* LuMgTl (P-62m, #189): r2SCAN meta-GGA density 9.27 g/cm3, E_hull (compound itself excluded from the hull) -106 meV atom⁻¹, cohesive energy 3.05 eV per atom, N(E_F) 0.11 per eV per atom
* Mn₂GeO₅ (P-1, #2): r2SCAN+U+rVV10 density 5.41 g/cm3
* GdFe₄Si₄ (P4/nmm, #129): r2SCAN meta-GGA density 7.00 g/cm3, E_hull (compound itself excluded from the hull) 20 meV atom⁻¹, cohesive energy 5.00 eV per atom, N(E_F) 0.51 per eV per atom
* LiPdF₄ (I4₁md, #109): r2SCAN meta-GGA density 4.44 g/cm3, E_hull (compound itself excluded from the hull) 22 meV atom⁻¹, cohesive energy 3.58 eV per atom
* BaSn₂ (P6₃mc, #186): r2SCAN meta-GGA density 5.49 g/cm3, E_hull (compound itself excluded from the hull) 125 meV atom⁻¹, cohesive energy 3.42 eV per atom
* Mg₂Zr₆Pt (I4/mmm, #139): r2SCAN meta-GGA density 6.61 g/cm3, E_hull (compound itself excluded from the hull) 60 meV atom⁻¹, cohesive energy 5.04 eV per atom, N(E_F) 0.86 per eV per atom
* MoO(PO₄) (P4/n, #85): r2SCAN meta-GGA density 4.18 g/cm3, cohesive energy 5.55 eV per atom; vs measured: density = 4.19 g/cm³ (single crystal, X-ray density, X-ray diffraction)
* Rb₂O₃(ClO₄) (Pmn2₁, #31): r2SCAN meta-GGA density 2.68 g/cm3, E_hull (compound itself excluded from the hull) 50 meV atom⁻¹, cohesive energy 2.96 eV per atom
* SrRh₆Bi₄ (P-6m2, #187): r2SCAN meta-GGA density 11.65 g/cm3, E_hull (compound itself excluded from the hull) 62 meV atom⁻¹, cohesive energy 4.19 eV per atom, N(E_F) 0.51 per eV per atom
* FeNi (Pm-3m): r2SCAN meta-GGA density 8.29 g/cm3, cohesive energy 4.62 eV per atom, N(E_F) 1.239 per eV per atom; vs measured: FeNi (tetrataenite, P4/mmm): density = 8.275 g/cm³ (calculated from cell)
* Na₈MnO (P-3m1, #164): r2SCAN meta-GGA density 1.39 g/cm3, E_hull (compound itself excluded from the hull) 76 meV atom⁻¹, cohesive energy 1.82 eV per atom, N(E_F) 0.37 per eV per atom
* RbCu₃O₄ (P4/mmm, #123): r2SCAN meta-GGA density 4.39 g/cm3, E_hull (compound itself excluded from the hull) 39 meV atom⁻¹, cohesive energy 3.89 eV per atom
* TlMnTe₂ (R-3m, #166): r2SCAN meta-GGA density 7.35 g/cm3, cohesive energy 2.91 eV per atom, N(E_F) 0.404 per eV per atom
* KMnGa₂As (P4/nmm, #129): DFT (PBE) density 4.70 g/cm3, E_hull (compound itself excluded from the hull) 100 meV atom⁻¹, cohesive energy 2.82 eV per atom, N(E_F) 0.33 per eV per atom
* U₂WOs₂ (Cmcm, #63), NSP calculation: r2SCAN meta-GGA density 19.68 g/cm3, cohesive energy 7.10 eV per atom, N(E_F) 0.609 per eV per atom
* LaAsS (Pnma, #62): r2SCAN meta-GGA density 5.67 g/cm3, E_hull (compound itself excluded from the hull) -90 meV atom⁻¹, cohesive energy 5.15 eV per atom, N(E_F) 0.00 per eV per atom